Compound	Space group	System	Functional	Length of the slip vector, b [Å]
Os (osmium)	P6₃/mmc	glide on (101̄1) with slip vector 1/3[1̄21̄0]	r²SCAN	2.738
Hf (hafnium)	P6₃/mmc	glide on (101̄0) with slip vector 1/3[1̄21̄0], 2% in-plane biaxial compression	r²SCAN	3.134
Cd (cadmium metal)	P6₃/mmc	glide on (101̄1) with slip vector 1/3[1̄21̄0]	r²SCAN	2.962
CoAl (cobalt aluminide)	Pm3̄m	glide on (110) with slip vector 1/2[11̄1], 2% in-plane biaxial compression	r²SCAN	2.396